## amorphous indium gallium zinc oxide with an atomic ratio of In:Ga:Zn = 1:3:2, O atom (bonded to 1 Ga and 2 Zn; 2.65 Å from the defect) at an O vacancy holding one H (charge -1; as H on metal; the missing O was bonded to 1 In and 3 Ga; nearest metals Ga at 1.8 Å, Ga at 2.2 Å, In at 2.2 Å, Ga at 2.4 Å and Ga at 3.0 Å)
r²SCAN results
remark: such values missed their lab check; a learned potential made the glass; metals trap two of the electrons, and in HSE06 such forms are almost never as stable as charge +1; includes a lasting rearrangement of the glass
quadrupole coupling C_Q of ¹⁷O: -3.06 MHz
field-gradient asymmetry η: 0.85